Simulation summary

compound & space group & system & functional & remark & result \\
\hline
HfBe$_{2}$ & P6/mmm & - & r²SCAN + spin-orbit coupling & not checked against measurements; the lattice has imaginary phonons at 295 K in one or more functionals & total Fermi surface area, summed over both spins 33.6 Å⁻²; v$_{F}$ (Fermi-surface average) 5.60 ×10⁵ m/s; g(E$_{F}$), electronic density of states per atom at the Fermi level 0.499 states/(eV atom) \\
silicon (Si) & Fd-3m & under uniaxial tension along [211], all other stress components relaxed & r2SCAN & - & min. Si-Si distance at max. stress (neighbors defined at zero strain) 2.35 Å; d$_{max}$(Si–Si) at peak stress over the neighbour pairs of the undeformed lattice 2.73 Å \\
the gas-phase reaction GeH3(NHtBu) → GeH2 + tBuNH2 & - & - & ωB97M(2)//PBE0-D3(BJ) & not checked against measurements & one-step enthalpic barrier at 298 K 229.7 kJ/mol \\
isolated slab with 6 metal-atom layers built from bulk P21/c HfO$_{2}$ in the (010) orientation & - & zero adsorbate coverage & r²SCAN+rVV10 & not checked against measurements & average metal–oxygen bond distance for surface O bonded to 2 cations 1.98 Å; Bader partial charge averaged over surface oxygen atoms bridging 2 cations -1.24 e; average metal–oxygen bond distance for surface O bonded to 4 cations 2.21 Å; Bader partial charge averaged over surface oxygen atoms bridging 4 cations -1.37 e \\
Ru(0001), with a quarter layer of O in hcp hollows (2×2) & - & intact adsorbed AlH3(NMe3), coverage 0.99 per nm² & r²SCAN on r²SCAN+rVV10 geometries & at best metastable, as a reacted form is lower & work function after adsorption 4.11 eV \\
amorphous InGaZnO_x (In/Ga/Zn molar ratio 1/2/1) & - & O atom (bonded to 3 In; 3.29 Å from the defect) at an O vacancy (charge +2; the missing O was bonded to 1 In and 2 Ga; nearest metals Ga at 2.0 Å, In at 2.4 Å, Ga at 2.6 Å, Zn at 2.6 Å and In at 3.2 Å) & HSE06 on r²SCAN geometries & such values missed their lab check; a learned potential made the glass; includes a lasting rearrangement of the glass & ¹⁷O quadrupolar coupling constant C_Q 5.12 MHz \\
amorphous HfO$_{2}$ on an amorphous Al$_{2}$O$_{3}$ substrate & - & Al atom (bonded to 3 O at 1.78 to 1.83 Å and 1 Hf at 3.04 Å; 1.6 Å from the defect's centre; 0.2 Å into the amorphous HfO2 from the interface) at an O vacancy (charge 0; 1.7 Å into the amorphous HfO2 from the interface) in a stack & PBEsol ΔSCF on HSE06 geometries & atoms' shifts narrowly missed their lab check; one small model of the interface; the frozen core made Al's shifts 12% off in test molecules; the band offset between the layers probably has the wrong sign & Al 2p XPS peak shift toward higher binding energy from the average position inside the amorphous Al$_{2}$O$_{3}$ before the defect is introduced -0.69 eV; initial-state contribution to the Al 2p core-level shift relative to the mean line position inside defect-free amorphous Al$_{2}$O$_{3}$ 0.18 eV; screening contribution to the Al 2p binding-energy shift with respect to the average inside the a-Al$_{2}$O$_{3}$ without the defect -0.87 eV \\
amorphous form of Ga$_{2}$O$_{3}$ & - & O atom (neighbours Ga at 1.84 Å (which has 4 O), Ga at 1.90 Å (5 O), Ga at 1.91 Å (3 O); 3.06 Å from the defect) at an O vacancy (charge 0; the missing O was bonded to 3 Ga; nearest metals Ga at 1.5 Å, Ga at 1.7 Å, Ga at 2.2 Å, Ga at 3.3 Å and Ga at 3.5 Å) & r2SCAN & such values missed their lab check; a learned potential made the glass & ¹⁷O quadrupolar coupling constant C_Q 5.60 MHz; quadrupolar asymmetry parameter η$_{Q}$ 0.20 \\
[1-10] asymmetric tilt grain boundary Σ11 (77-1)//(-5-57) of fcc silver & - & - & PBEsol & the same calculation in r2SCAN missed its lab check; a lower structure may exist; may depend on the cell's size & grain boundary formation energy 0.529 J m⁻² \\
amorphous Ga-Zn-O with Ga:Zn = 1:5 & - & Zn atom (neighbours O at 1.94, 1.95, 1.98 and 1.99 Å; nearest metal Ga at 3.03 Å; 4.55 Å from the defect) at an O vacancy (charge +1; the missing O was bonded to 1 Ga and 2 Zn; nearest metals Ga at 1.8 Å, Zn at 2.0 Å, Zn at 2.7 Å, Zn at 2.8 Å and Zn at 2.8 Å) & r2SCAN & a learned potential made the glass; this form is never the stable one in HSE06 & local s spin magnetization inside the PAW sphere 0.002 electrons; on-site p spin magnetisation within the PAW radius 0.002 electrons; d-orbital spin population in the atom's PAW sphere 0.002 electrons \\
amorphous SiO$_{2}$ network & - & one CH4 molecule, most favorable site in one cell, center to nearest glass atom 3.01 Å before insertion, shortest contact after insertion 2.68 Å for H–O & r²SCAN on r²SCAN+rVV10 geometries & not checked against measurements; a learned potential made the glass & incorporation energy relative to the isolated gas species (negative if bound) -0.03 eV \\
hydroxylated bixbyite In2O3(111), with 3.4 bridging OH per nm² & - & reaction OH* + aniline → NHPh* + H2O (surface group's replacement), 1.78 nm² cell & r²SCAN+rVV10 & - & d(H–O) at the TS (bond formed) 1.22 Å; d(In–N) at the TS (bond formed) 2.25 Å; R(N-H) in the transition-state geometry, bond broken 1.27 Å; TS bond length of the shorter of the two In–O bonds that are cleaved 2.16 Å; TS bond length of the longer of the two In–O bonds that are cleaved 3.70 Å; minimum possible magnitude of the imaginary frequency at the saddle point 463 cm-1 \\
hydrogen interstitial (H_i) in a-In-Ga-Zn-O with In:Ga:Zn = 3:2:1 & - & total charge -1, hydroxyl O with neighbours Ga (1.98 Å) and In (2.17 Å), 2.36 Å between H and the next O & r2SCAN & a learned potential made the glass; this method's wavenumbers just missed their lab check & harmonic O–H stretch wavenumber 3551 cm-1; d_O-H 0.978 Å; Bader charge of H 0.60 e \\
a-Al$_{2}$O$_{3}$/a-In$_{3}$GaZn$_{2}$O$_{8}$ interface with a nearby oxygen vacancy & - & 2.4 Å into the amorphous In3GaZn2O8 from interface 2, total charge 0, reaction: the O vacancy + H2 → 2 H on its cations & RPBE & one path at one site in one model; not checked against measurements & formation energy of the initial state from the neutral site and gas-phase H$_{2}$ 0.88 eV; energy at the top of the minimum-energy path relative to the unreacted neutral site and isolated H$_{2}$ 2.23 eV; ΔE$_{FS}$ vs. neutral site + H$_{2}$(g) 1.76 eV \\
gaseous WHF4 & - & name: tetrafluorohydridotungsten & ωB97X-D3(BJ) & - & widest F–W–H angle 109 ° \\
dissociative electron attachment to gas-phase SnHBr$_{3}$ yielding H⁻ and SnBr$_{3}$ & - & - & PBE0-D3(BJ)//ωB97X-D3(BJ) & not checked against measurements & thermochemical reaction threshold ΔE(0 K) 2.08 eV \\
polar Pca2₁ Hf$_{0.5}$Zr$_{0.5}$O$_{2}$ containing Sc on 6.25% of cation sites together with compensating O-site vacancies on 1.56% of O sites & - & ε$_{biax}$ = +1%, (111) film, one Hf$_{15}$Zr$_{15}$Sc$_{2}$O$_{63}$ SQS, monodomain, axes: 1 long, 3 along P (P = 0 in fluorite) & r²SCAN+rVV10 & not checked against measurements & elastic tensor component C$_{44}$ 83 GPa; elastic tensor component C$_{55}$ 78 GPa; elastic tensor component C$_{66}$ 115 GPa \\
F_O in a-InGaZnO$_{4}$ (cooling rate 270 K/ps) & - & E$_{F}$ = E$_{CBM}$, chemical potentials from ½F$_{2}$ and ½O$_{2}$, O site with bonds of 1.83 Å to Ga, 2.02 Å to Zn, and 2.14 and 2.21 Å to In before substitution & r2SCAN & a learned potential made the glass; not checked against measurements; one site in one model & defect formation energy E^f[X^q] for q = +1 -0.43 eV \\
Pt(MeCp)Me3 adsorbed on bare monoclinic ZrO2(-111) & - & coverage 0.75 × 10¹⁴ cm⁻², molecular state & HSE06-D3//r²SCAN+rVV10 & not checked against measurements & energy of adsorption, negative when adsorption is favorable -1.31 eV \\
SiH$_{2}$Cl* on Si-terminated Mo$_{5}$Si$_{3}$(110) & - & - & optB88-vdW//rev-vdW-DF2 & the same calculation in rev-vdW-DF2 missed its lab check; some starts fell apart, so it may be short-lived & reaction energy to form it from the gases SiH$_{4}$, HCl and H$_{2}$ -2.24 eV \\
perovskite SrTiO$_{3}$:Ba (4 Ba_Sr per 8 f.u.) & - & one quasi-random cell, (001) film at -1% biaxial strain, space group P42mc & DD-PBE0 on r²SCAN+rVV10 geometries & not checked against measurements; for one orientation of the dopants & theoretical band-gap energy 3.33 eV \\
homogeneous gas reaction in which RhCl(PF₃) oxidatively adds SiH₂Cl₂ to afford Rh(SiH₂Cl)Cl₂(PF₃) & - & - & ωB97X-D3(BJ) & - & ΔS$_{TS}$ (298 K, 1 bar, singlet, step 2 of 2, vs. separated reactants) -191.6 J/(mol K); ZPE correction to the TS enthalpy relative to the isolated reactants (singlet surface, step 2 of 2) 3.5 kJ/mol \\
gas-phase dissociative electron attachment e⁻ + Hf(CH2Ph)Cl3 → Hf(CH2Ph)Cl2⁻ (rearranged) + Cl & - & - & PBE0-D3(BJ)//ωB97X-D3(BJ) & not checked against measurements & thermochemical reaction threshold ΔE(0 K) 3.40 eV \\
the aqueous cleavage of the Si-C bond of Si(OSiH3)3-CH3 (a cluster model of a low-k organosilicate) by NH2O⁻ & - & 3 further explicit waters, etchant at 1 mol/L, associative path & ωB97M-V/C-PCM//B3LYP-D4 & this method missed its lab check & Gibbs energy ΔG of the post-reactive complex relative to the reactants at infinite separation (25 °C) -99.8 kJ/mol \\
Ge(100)-(2×1), with one OH and one H on each dimer, and every OH on the same side of the row & - & reaction O-H* + SiH3(NiPr2) → O-SiH3* + HNiPr2 (first ligand exchange), 1.28 nm² cell & RPBE//r²SCAN+rVV10 & not checked against measurements; the by-product is still bonded & product-complex energy relative to the separated reactants (products adsorbed, not yet desorbed) 0.61 eV \\
a-SiCN:H with 39 at.% H (modeled as Si$_{36}$N$_{22}$C$_{28}$H$_{54}$) & - & reaction Si-CH3 + HCl → Si-Cl + CH4 of one molecule with one Si-CH3 bond, at one 1.87 Å bond picked for a low transition state and for a low product, with the attacked Si bonded to 2 N and 2 C, and the leaving C to 3 H and 1 Si at angles of 110°, 111° and 113° to the bond & r²SCAN+rVV10 & not checked against measurements; the glass is a bond-switching model & E(pre-reaction complex) − E(empty glass) − E(free molecule) 0.04 eV \\
amorphous InGaZnO_x (In/Ga/Zn molar ratio 4/2/3) & - & O atom (bonded to 2 In and 2 Zn at 1.95 to 2.19 Å), melt-quench model no. 1, without defects & r²SCAN with semicore states & such values missed their lab check; a learned potential made the glass & ¹⁷O quadrupolar coupling constant C_Q -2.25 MHz \\
scandium trialuminide (Al$_{3}$Sc) & Pm-3m & Co_Al at the (111) APB, one half-crystal displaced by 1/2[1-10] relative to the other & RPBE on r²SCAN geometries & not checked against measurements & segregation energy at the site closest to the fault plane (negative = bound) 0.220 eV; ΔE$_{seg}$ (most favorable site near the fault, negative = segregation favored) -0.025 eV \\
[NiF(H$_{2}$O)$_{5}$]+ + F- = [NiF$_{2}$(H$_{2}$O)$_{4}$] + H$_{2}$O (aqueous) & - & - & r²SCAN-D4/SMD//B3LYP-D4 with no outer waters & the same calculation in ωB97M-V/SMD missed its lab check; the method's mean absolute error on like measurements is 8.8 log units & base-10 logarithm of the binding constant K at 25 °C 11.4 \\
the gas-phase dissociation AlMe(acac)⁻ → Al(acac)⁻ + CH3 & - & acac: acetylacetonato & ωB97M-V//ωB97X-D3(BJ) & not checked against measurements; a ground state's spin is unsure & dissociation energy at 0 K 1.92 eV \\
monoclinic (P21/c) Hf0.5Zr0.5O2 with Yb on 6.25% of the cation sites and compensating vacancies on 1.56% of the O sites & - & stress-free, one quasi-random Hf15Zr15Yb2O63 cell & r²SCAN+rVV10 & - & average effective coordination number of O 3.4; mean bond length at O sites 2.137 Å \\
the gas-phase ion-pair formation e⁻ + InH2(SMe) → InH(SMe)⁺ + H⁻ + e⁻ & - & - & r²SCAN-D4//ωB97X-D3(BJ) & not checked against measurements & thermochemical reaction threshold ΔE(0 K) 8.97 eV \\